DFT results

* (101)-oriented alpha-cristobalite SiO₂ with 4.9 Q3 Si-OH surface sites per nm², band of the O-H stretch of weakly hydrogen-bonded OH bonded to Si (the higher in wavenumber of 2 such; one mode per cell) at the reacting site after the step O-H* + MoCl5 → O-MoCl4* + HCl, slab model with a cell area of 1.6 nm²: PBEsol (remark: such values missed their lab check in r2SCAN+rVV10; the product may have lower forms) harmonic wavenumber 3594 cm-1
* adsorbate-free amorphous InGaZnO₄, band of the symmetric C-H stretch of CH3 bonded to Al (the lower in wavenumber of 2 such; one mode per cell) at the reacting site before the step AlMe2* → AlMe* + Me* (earlier: AlMe3 monomer dissociates at its bond to Me), slab model with a cell area of 1.2 nm²: rev-vdW-DF2 (remark: such values missed their lab check in r2SCAN+rVV10; one small patch, and a learned potential made the glass) harmonic wavenumber 2874 cm-1
* 4H-SiC (P6₃mc, No. 186), Mg-on-Si substitution neighboring a P-on-C substitution, 4H polytype, charge +1, nearly C3v symmetry, local vibrational mode: the highest of 3, mostly of atoms other than the defect's Mg, 2-fold degenerate, in a phonon gap: HSE06 at r2SCAN's lattice (remark: its lab check passed, but had no case like this; the ground state's spin is unsure) harmonic wavenumber (96-site cell, one k-point) 734 cm-1
* monoclinic ZrO₂ (P2₁/c, No. 14), Si-on-Zr substitution neighboring a Si-on-Zr substitution, charge +1, C1 symmetry, local vibrational mode: the 3rd highest of 3, mainly a stretch of O-Si: PBEsol at r2SCAN's lattice (remark: its lab check passed, but had no case like this) harmonic wavenumber (72-site cell, one k-point) 836 cm-1
* wurtzite GaN (P63mc), Sc on Ga's site next to interstitial Be, charge +2, Cs symmetry, local vibrational mode: the 3rd highest of 7, mostly of atoms other than the defect's Be, in a phonon gap: r²SCAN (remark: its lab check passed, but had no case like this) harmonic wavenumber 511 cm-1
* ferroelectric orthorhombic HfO₂, Zr-on-Hf substitution neighboring an interstitial H atom, charge +1, C1 symmetry, local vibrational mode: the 2nd highest of 3, a bend or wag of H across its bond to O: HSE06 at r2SCAN's lattice harmonic wavenumber 979 cm-1
* zincblende GaAs (F4̄3m, No. 216), N-on-As substitution neighboring an O-on-As substitution, charge +1, Cs symmetry, local vibrational mode: the 3rd highest of 6, shared by the defect's N and O: PBEsol at r2SCAN's lattice harmonic wavenumber (64-site cell, one k-point) 406 cm-1
* 2×1-reconstructed (100) face of silicon with each row consisting of identically oriented NH₂–Si–Si–H dimers, band of the wag of NH2 bonded to Si (3 modes per cell) at the reacting site before the step N-H* + SiMe3(NMe2) → N-SiMe3* + HNMe2, slab model with a cell area of 1.2 nm²: r2SCAN+rVV10 harmonic wavenumber (intensity-weighted mean) 532 cm-1, harmonic wavenumber with D in place of H 429 cm-1
* β-Si₃N₄(101̄0) with surface densities of 4.5 nm⁻² for NH₂ and 4.5 nm⁻² for NH, band of the N-H stretch of hydrogen-bonded NH bonded to Hf and Si (one mode per cell) at the reacting site after the step N-H* + HfCl4 → N-HfCl3* + HCl, slab model with a cell area of 1.3 nm²: rev-vdW-DF2 (remark: such values missed their lab check in r2SCAN+rVV10; the product may have lower forms) harmonic wavenumber 3285 cm-1
* alpha-Al2O3 (R-3c), C on Al's site next to F on O's site, charge +3, C1 symmetry, local vibrational mode: the 2nd highest of 3: HSE06 at r2SCAN's lattice (remark: its lab check passed, but had no case like this) harmonic wavenumber 1433 cm-1
* Si₀.₅Ge₀.₅(100) with OH on the Si atom and H on the Ge atom of every dimer, alternating sides along the row, band of the Ge-H stretch of GeH bonded to Ge and two Si (one mode per cell) at the reacting site after the step O-H* + SiMe3(NMe2) → O-SiMe3* + HNMe2, slab model with a cell area of 1.2 nm²: PBEsol (remark: one random arrangement of the alloy; the product may have lower forms) harmonic wavenumber 1997 cm-1
* Ru(0001) covered by a quarter monolayer of hcp-hollow O in a (2×2) structure, band of the bend of CH bonded to two C and two Ru (one mode per cell) at the reacting site after the step RuCp2 → C10H9Ru* + H* (RuCp2 dissociates at a C-H bond of a ring), slab model with a cell area of 1.0 nm²: rev-vdW-DF2 (remark: such values missed their lab check in r2SCAN+rVV10; the product may have lower forms) harmonic wavenumber 718 cm-1
* otherwise clean Si0.25Ge0.75(001)-2×1, band of the Si-H stretch of SiH bonded to two Ge and Si (one mode per cell) at the reacting site before the step Cl* + H* → HCl(g) (at neighbouring atoms of two dimers in one row (Si-Cl and Si-H)), slab model with a cell area of 2.5 nm²: rev-vdW-DF2 harmonic wavenumber 2089 cm-1
* zincblende GaP, N-on-P substitution neighboring a Si-on-Ga substitution, charge -1, Cs symmetry, local vibrational mode: the highest of 8, shared by the defect's N and Si: PBEsol at r2SCAN's lattice harmonic wavenumber (64-site cell, one k-point) 789 cm-1
* AlN(101̄0) with 1 ML NH₂ atop surface Al and 1 ML H atop surface N (one per site), band of the Al-N stretch of NH2 bonded to Al (4 modes per cell) at the reacting site after the step N-H* + N-Hf(NH2)3* → (N)2Hf(NH2)2* + NH3 (earlier: HfCl4 binds at N-H and loses Cl as HCl, then NH3 replaces the grafted group's Cl with NH2, releasing HCl (three times)), slab model with a cell area of 0.9 nm²: rev-vdW-DF2 (remark: the product may have lower forms) harmonic wavenumber (intensity-weighted mean) 727 cm-1
* hydroxylated MgO(111), with 13.1 bridging OH per nm², band of the antisymmetric C-H stretch of CH3 bonded to N (3 modes per cell) at the reacting site after the step O-H* + Hf(NMe2)4 → O-Hf(NMe2)3* + HNMe2, 0.9 nm² cell: rev-vdW-DF2 (remark: such values missed their lab check in r2SCAN+rVV10; the product may have lower forms) harmonic wavenumber (intensity-weighted mean) 2970 cm-1